In0.125Ga0.875As/AlAs on AlAs(001) by HSE06 + SOC => electron barrier from the first layer into the second 0.283 eV, hole barrier from the first layer into the second 0.630 eV, calculated first layer's gap 1.079 eV, calculated second layer's gap 1.992 eV
BaxCa1−xZrO3 (x = 0.5)/PbZrO3, (001) orientation, at the in-plane lattice constant of PbZrO3 by a dielectric-dependent hybrid + SOC (remark: this method failed a lab check: barrier for electrons) => electron barrier from the first layer into the second -0.845 eV
β-(InxGa1−x)2O3 (x = 0.125)/β-Al1.25In0.25Ga0.5O3, (001) orientation, at the in-plane lattice constant of β-Ga2O3 by a dielectric-dependent hybrid + SOC => electron barrier from the first layer into the second 0.834 eV, calculated first layer's gap 4.863 eV, calculated second layer's gap 5.923 eV
Al0.375Ga0.625As0.6875Sb0.3125/GaAs1−xSbx (x = 0.5625), (001) orientation, at the in-plane lattice constant of InP by HSE06 + SOC => electron barrier from the first layer into the second -0.182 eV, hole barrier from the first layer into the second -0.293 eV, calculated first layer's gap 1.167 eV, calculated second layer's gap 0.693 eV
La0.5Bi0.5InO3/Y0.5Bi0.5Sc0.5In0.5O3 on La0.5Bi0.5InO3(001) by a dielectric-dependent hybrid + SOC (remark: this method failed a lab check: barrier for electrons) => electron barrier from the first layer into the second 0.213 eV